DFT results

When Ga4AlP2BiSb2 (space group Cm) is calculated with DFT (r2SCAN), the mean Sb–neighbor distance (4 nearest neighbors) is 2.627 angstrom and the mean Bi–neighbor distance (4 nearest neighbors) is 2.691 angstrom.

We ran hybrid DFT (HSE06) on InGaAl2Sb3As (space group Cm) and found that its mean Sb–neighbor distance (4 nearest neighbors) is 2.690 angstrom and its mean As–neighbor distance (4 nearest neighbors) is 2.565 angstrom.

We ran r2SCAN+D3(BJ) on MgSb2F8 (space group C2/m) and found that its mean Sb–neighbor distance (4 nearest neighbors) is 2.056 angstrom.

We ran DFT (r2SCAN) on Ga3Sb2N (space group Cmc2_1) and found that its mean Sb–neighbor distance (4 nearest neighbors) is 2.656 angstrom.